Computed values

| formula | space group | case | theory | remark | result |
|---|---|---|---|---|---|
| O interstitial in amorphous In-Ga-O (In:Ga = 1:2) | - | at a site where it rests at charge 0 as a peroxide ion, with O bonded to Ga at 1.95 Å, In at 2.31 Å, In at 2.54 Å, and O bonded to In at 2.19 Å, In at 2.22 Å, In at 2.49 Å, Fermi level at the conduction band minimum, against ½O2 | HSE06 hybrid DFT | a learned potential made the glass; not checked against measurements, and a related check on crystals missed; one site in one model | E_f (q = 0) 1.08 eV; E_f (q = -2) -1.74 eV |
| InGaZnO4 (amorphous, low density, 5.53 g/cm³) | - | Ga atom (bonded to 5 O; 3.85 Å from the defect) at interstitial H (charge +1; as a hydroxyl; nearest metals Ga at 2.4 Å, In at 2.7 Å, Ga at 2.8 Å, Zn at 2.9 Å and In at 3.5 Å) | LAK on r²SCAN geometries | such values missed their lab check; a learned potential made the glass | ⁷¹Ga quadrupole coupling constant (C_Q) 8.9 MHz |
| clean Cu(111) | - | O atom (bonded to C, and to Cu of the surface) of intact adsorbed benzaldehyde, at a coverage of 1.14/nm² | PBEsol ΔSCF on r²SCAN+rVV10 geometries | its lab check passed, but had no case like this | EB(O 1s) (EF = 0, calibrated to one experimental line) 530.43 eV |
| cubic carbon (C) | No. 227 | F_i, using elemental reference phases for the atomic chemical potentials | HSE06 hybrid DFT | a lower state may be missing; not converged with the cell's size; not checked against measurements | formation energy E_f of the defect with charge -1 for a Fermi level at the top of the valence band 16.46 eV |
| gaseous AlCl3(NHMe2) | - | name: trichloro(dimethylamine)aluminium | binary-encounter-Bethe (BEB) theory on Hartree-Fock orbitals with an ωB97M-V threshold | not checked against measurements | total cross section for ionization by electron impact at 100 eV 18.4 Å²; total cross section for ionization by electron impact at 200 eV 14.4 Å²; total cross section for ionization by electron impact at 500 eV 8.31 Å²; total cross section for ionization by electron impact at 1000 eV 5.00 Å² |
| surface reaction Al(C2H5)3Cl(ads) + RhCl2(ads) → Al(C2H5)2Cl(ads) + Rh(C2H5)Cl2(ads) on Al/Rh-terminated RhAl(110) | - | - | r²SCAN+rVV10//rev-vdW-DF2 | this method puts whole depositions too far uphill | ΔE of reaction with adsorbates at infinite separation -0.80 eV |
| AlH(CH3)2F* dissociation to Al(CH3)2F* + H* on the IrAl(110) surface exposing both Al and Ir | - | - | rev-vdW-DF2 | - | r(Al···H) of the scissile bond in the transition structure 2.80 Å; imaginary frequency of the transition state (magnitude, rigid slab) 342 cm-1; transition-state net Bader charge of the adsorbate 0.06 e; ΔE_ZPE‡ for the forward reaction -0.07 eV |
| CHCHCH(ads) → CHCHC(ads) + H(ads) on Si-terminated C54-phase TiSi2(111) | - | - | harmonic transition-state theory on rev-vdW-DF2 | this method missed its lab check on barriers | log10 of the rate constant of the forward reaction in s⁻¹ at 200 °C -0.2; log10 of the rate constant of the forward reaction in s⁻¹ at 300 °C 2.2; log10 of the rate constant of the forward reaction in s⁻¹ at 400 °C 3.9; log10 of the backward rate constant in site⁻¹ s⁻¹ at 300 °C and unit coverages 4.2 |